DFT results

PBE0 predicts that monoclinic Mn2Al3Si3O11(OH)3 in P2_1/m, no. 11 has a theoretical smallest direct band-gap energy Eg,dir of 5.94 eV.